First-principles data

At the r2SCAN meta-GGA level, MgNiSi₂ [P2₁/m] shows a ħω_p (intraband, unscreened) of 5.44 eV, a minimum unscreened plasma energy over polarizations of 3.03 eV, a ħω of the lowest plasmon of 18.01 eV, a percentage of solar radiation absorbed by an opaque slab of 44 %, a light transmittance τ_v of a 10 nm layer of 26 % and a hyperbolic bandwidth of 0.18 eV. At the r2SCAN meta-GGA level, SrLaSn [P6₃/mmc] shows a ħω_p (intraband, unscreened) of 3.28 eV, a minimum unscreened plasma energy over polarizations of 2.67 eV, a ħω of the lowest plasmon of 8.95 eV, a percentage of solar radiation absorbed by an opaque slab of 52 %, a light transmittance τ_v of a 10 nm layer of 24 % and a hyperbolic bandwidth of 0.00 eV. At the r2SCAN meta-GGA level, La₂Zn₂Sn [P4/mbm] shows a ħω_p (intraband, unscreened) of 3.21 eV, a minimum unscreened plasma energy over polarizations of 3.07 eV, a ħω of the lowest plasmon of 12.39 eV, a −Re(ε)/Im(ε) at a wavelength of 633 nm of 0.19, a percentage of solar radiation absorbed by an opaque slab of 40 % and a light transmittance τ_v of a 10 nm layer of 21 %. At the r2SCAN meta-GGA level, BaAgZn₂ [Cmcm] shows a ħω_p (intraband, unscreened) of 4.13 eV, a minimum unscreened plasma energy over polarizations of 2.83 eV, a ħω of the lowest plasmon of 7.92 eV, a −Re(ε)/Im(ε) at a wavelength of 633 nm of 0.51, a percentage of solar radiation absorbed by an opaque slab of 36 % and a light transmittance τ_v of a 10 nm layer of 33 %. At the r²SCAN+rVV10 level, NiPtTe₂ [P3m1] shows a ħω_p (intraband, unscreened) of 4.81 eV, a minimum unscreened plasma energy over polarizations of 3.34 eV, a ħω of the lowest plasmon of 17.78 eV, a −Re(ε)/Im(ε) at a wavelength of 633 nm of 0.25, a percentage of solar radiation absorbed by an opaque slab of 44 % and a light transmittance τ_v of a 10 nm layer of 35 %. At the r2SCAN meta-GGA level, GdFe₂Ge₂ [I4/mmm] shows a ħω_p (intraband, unscreened) of 3.93 eV, a minimum unscreened plasma energy over polarizations of 3.72 eV, a ħω of the lowest plasmon of 16.41 eV, a percentage of solar radiation absorbed by an opaque slab of 48 %, a light transmittance τ_v of a 10 nm layer of 31 % and a hyperbolic bandwidth of 0.00 eV. At the r2SCAN meta-GGA level, Sc₃NiIr₂Sn₃ [P6̄2m] shows a ħω_p (intraband, unscreened) of 2.68 eV, a minimum unscreened plasma energy over polarizations of 1.83 eV, a ħω of the lowest plasmon of 16.13 eV, a percentage of solar radiation absorbed by an opaque slab of 47 %, a light transmittance τ_v of a 10 nm layer of 25 % and a hyperbolic bandwidth of 0.00 eV. At the r2SCAN meta-GGA level, MnNi₂Zn [Fm3̄m] shows a ħω_p (intraband, unscreened) of 6.45 eV, a ħω of the lowest plasmon of 14.72 eV, a −Re(ε)/Im(ε) at a wavelength of 633 nm of 0.26, a percentage of solar radiation absorbed by an opaque slab of 38 %, a light transmittance τ_v of a 10 nm layer of 31 % and an average interband ε₂ between 800 and 2500 nm of 17. According to r2SCAN meta-GGA, Ca2Pt3AgSn4 [P-4m2] has a ħω_p (intraband, unscreened) of 4.79 eV, a minimum unscreened plasma energy over polarizations of 3.20 eV, a ħω of the lowest plasmon of 12.42 eV, a −Re(ε)/Im(ε) at a wavelength of 633 nm of 0.69, a percentage of solar radiation absorbed by an opaque slab of 36 % and a light transmittance τ_v of a 10 nm layer of 39 %. According to r2SCAN meta-GGA, Pt₃BBi [C2/m] has a ħω_p (intraband, unscreened) of 4.33 eV, a minimum unscreened plasma energy over polarizations of 4.00 eV, a ħω of the lowest plasmon of 17.08 eV, a percentage of solar radiation absorbed by an opaque slab of 38 %, a light transmittance τ_v of a 10 nm layer of 19 % and a hyperbolic bandwidth of 0.00 eV. At the r²SCAN+U+rVV10 level, TlCrBrCl₂ [P4/mmm] shows a ħω_p (intraband, unscreened) of 2.36 eV, a ħω of the lowest plasmon of 1.47 eV, a transparency window width above the plasmon energy of 2.62 eV, a percentage of solar radiation absorbed by an opaque slab of 77 %, a light transmittance τ_v of a 10 nm layer of 97 % and a hyperbolic bandwidth of 0.07 eV. According to r2SCAN meta-GGA, La₂Pd₄AuP₃ [P4̄m2] has a ħω_p (intraband, unscreened) of 3.58 eV, a minimum unscreened plasma energy over polarizations of 2.46 eV, a ħω of the lowest plasmon of 13.56 eV, a percentage of solar radiation absorbed by an opaque slab of 49 %, a light transmittance τ_v of a 10 nm layer of 33 % and a hyperbolic bandwidth of 0.00 eV. According to r2SCAN meta-GGA, Ir₃InB [Pm3̄m] has a ħω_p (intraband, unscreened) of 3.95 eV, a ħω of the lowest plasmon of 19.01 eV, a percentage of solar radiation absorbed by an opaque slab of 48 %, a light transmittance τ_v of a 10 nm layer of 17 % and an average interband ε₂ between 800 and 2500 nm of 16. According to r2SCAN meta-GGA, Mg₄Au₃Zn [P4/mmm] has a ħω_p (intraband, unscreened) of 8.25 eV, a minimum unscreened plasma energy over polarizations of 7.99 eV, a ħω of the lowest plasmon of 8.52 eV, a −Re(ε)/Im(ε) at a wavelength of 633 nm of 2.7, a percentage of solar radiation absorbed by an opaque slab of 13 % and a light transmittance τ_v of a 10 nm layer of 23 %. At the r2SCAN meta-GGA level, HfTi₂GaC [P4/mmm] shows a ħω_p (intraband, unscreened) of 3.11 eV, a ħω of the lowest plasmon of 17.75 eV, a percentage of solar radiation absorbed by an opaque slab of 52 %, a light transmittance τ_v of a 10 nm layer of 20 %, a hyperbolic bandwidth of 0.00 eV and an average interband ε₂ between 800 and 2500 nm of 18. At the r2SCAN meta-GGA level, SrOs₂P₂ [I4/mmm] shows a ħω_p (intraband, unscreened) of 3.68 eV, a minimum unscreened plasma energy over polarizations of 3.13 eV, a ħω of the lowest plasmon of 18.27 eV, a percentage of solar radiation absorbed by an opaque slab of 56 %, a light transmittance τ_v of a 10 nm layer of 41 % and a hyperbolic bandwidth of 0.00 eV.